With scalar-relativistic LDA, we obtain for the potassium–lutetium neutral-atom pair in isolation (lowest state found, head-on (180° c.m. scattering), c.m. energies) (remark: not checked against measurements) a r_min at 1 eV of 2.352 Å, a r_min at 3 eV of 2.043 Å, a r_min at 10 eV of 1.694 Å, a r_min at 30 eV of 1.388 Å, a r_min at 100 eV of 1.074 Å and a r_min at 300 eV of 0.828 Å.
Calculations on the zinc–gallium neutral-atom pair in isolation (lowest state found, head-on (180° c.m. scattering), c.m. energies) with scalar-relativistic PBE0 (remark: not checked against measurements) yield a r_min at 1 eV of 1.994 Å, a r_min at 3 eV of 1.794 Å, a r_min at 10 eV of 1.523 Å, a r_min at 30 eV of 1.261 Å, a r_min at 100 eV of 1.004 Å and a r_min at 300 eV of 0.787 Å.
With scalar-relativistic ωB97M-V, we obtain for the neon–chlorine neutral-atom pair in isolation (lowest state found, head-on (180° c.m. scattering), c.m. energies) (remark: not checked against measurements) a r_min at 1000 eV of 0.3671 Å and a r_min at 3000 eV of 0.2251 Å.
With scalar-relativistic LDA, we obtain for the helium–rhodium neutral-atom pair in isolation (lowest state found, head-on (180° c.m. scattering), c.m. energies) (remark: not checked against measurements) a r_min at 1000 eV of 0.2697 Å and a r_min at 3000 eV of 0.1519 Å.